Computed values

HSE12s predicts that Zr3GeO8 (I-42m) ((110) in-plane biaxial strain of -1%) has a calculated minimum direct band gap of 6.206 eV.
MACE-MPA-0 (machine-learned potential) predicts that the Ca-Ni-Au-In compound Ca2NiAuIn4 (Amm2) has an enthalpy of formation of -0.45 eV atom⁻¹.